{"formula": "GaN with a Hf₀.₅Sc₀.₅O₁.₅N₀.₁₇ overlayer", "xc": "dielectric-dependent PBE0", "remark": "a learned potential made the glass", "computed insulator gap [eV]": 5.056}
{"formula": "In₂AsP with a Hf₀.₇Ga₀.₃O₁.₈₅ overlayer", "xc": "dielectric-dependent PBE0", "remark": "a learned potential made the glass; this method failed its lab check", "computed insulator gap [eV]": 5.968}
{"formula": "amorphous Ta1O2.14N0.24 on monolayer WSe2", "xc": "dielectric-dependent PBE0", "remark": "a learned potential made the glass; this method failed its lab check", "computed insulator gap [eV]": 4.783}
{"formula": "GaN with an In₀.₆Si₀.₄O₁.₇ overlayer", "xc": "dielectric-dependent PBE0", "remark": "a learned potential made the glass", "computed insulator gap [eV]": 4.581}
{"formula": "GaN with an In₀.₈Y₀.₂O₁.₅ overlayer", "xc": "dielectric-dependent PBE0", "remark": "a learned potential made the glass", "computed insulator gap [eV]": 3.083}
{"formula": "Si with a Mg₀.₈Al₀.₂O₁.₁ overlayer", "xc": "dielectric-dependent PBE0", "remark": "a learned potential made the glass; this method failed its lab check", "computed insulator gap [eV]": 6.068}
{"formula": "amorphous Hf0.7Al0.3O1.59N0.18 on SiGe", "xc": "dielectric-dependent PBE0", "remark": "a learned potential made the glass; this method failed its lab check", "computed insulator gap [eV]": 5.465}
{"formula": "4H-SiC with a Hf₀.₇Ge₀.₃O₁.₄₅N₀.₃₆ overlayer", "xc": "dielectric-dependent PBE0", "remark": "a learned potential made the glass", "computed insulator gap [eV]": 4.891}